DFT results

When the recoil ejection of SiHO from the surface of H-capped Si0.5Ge0.5(100)-(2×1) surface (one H per dimer atom) to which 0.8 O per nm² have been added (kick along the outward normal to the group SiHO as a whole with ligands that it shared with its neighbours, which has 1 Si-Si, 1 Si-Ge and 1 O-Si bonds to the surface and whose Si lies 1.38 Å below the highest atom, 1.22 nm² cell at 0 K) is calculated with r2SCAN molecular dynamics (remark: not checked against measurements), the estimated outward kinetic energy of the ejected SiHO after a recoil of 10.59 eV is 0.58 eV.